DFT results

At the r²SCAN ΔSCF on r²SCAN+rVV10 geometries level, a surface Si atom (bonded to H and 3 Si; 0.2 Å below the adsorbate-free surface's top heavy atom) beside reacted HCOOH (split into CHO2 (on Si) and H (on Si)) on pristine p(2×2)-reconstructed Si(100) with buckled dimers (adsorption density 0.85 nm⁻²) (remark: other products may be lower) shows a Si 2p3/2 binding energy (referenced to the vacuum level of the adsorbate-free surface, calibrated to one measured line) of 104.57 eV, a Si 2p3/2 relative binding energy (substrate line set to zero) of 0.32 eV, an initial-state contribution to the Si 2p3/2 core-level shift relative to the substrate peak of 0.07 eV and a relaxation contribution to the Si 2p3/2 chemical shift with respect to the substrate peak of 0.25 eV.